Computed values

Formula & Symmetry & System & Functional & Result \\
\hline
HfO$_{2}$ & - & O recoil, monoclinic baddeleyite structure, axes a < b < c, β = 99°, bonded to 3 Hf, 192-atom cell at 0 K, kicked along [0.79 -1 0.68], 33° from pointing at a bonded neighbour, on a line that passes 1.0 Å from the O atom 2.6 Å ahead, one trajectory after a recoil of 29.7 eV & r2SCAN molecular dynamics & distance of the struck atom from its site (at 2.97 fs) 0.55 Å; distance of the struck atom from its site (at 4.18 fs) 0.76 Å; distance of the struck atom from its site (at 5.44 fs) 0.94 Å; distance of the struck atom from its site (at 8.34 fs) 1.28 Å; distance of the struck atom from its site (at 12.16 fs) 1.70 Å; distance of the struck atom from its site (at 18.36 fs) 2.39 Å \\
MgO & Fm$\bar{3}$m, no. 225 & Mg recoil, one simulation of a primary knock-on atom with 6 bonds to oxygen, 0 K cell of 184 atoms, launched with 67.5 eV roughly 3° off [111] and 52° from head-on toward a bonded neighbor, launch line passing 0.2 Å from the oxygen atom 3.6 Å ahead & r2SCAN molecular dynamics & distance of the struck atom from its site (at 34.33 fs) 3.22 Å; distance of the struck atom from its site (at 50.86 fs) 3.09 Å; distance of the struck atom from its site (at 77.13 fs) 2.30 Å; distance of the struck atom from its site (at 114.33 fs) 0.06 Å; distance of the struck atom from its site (at 171.17 fs) 0.27 Å; distance of the struck atom from its site (at 256.66 fs) 0.35 Å \\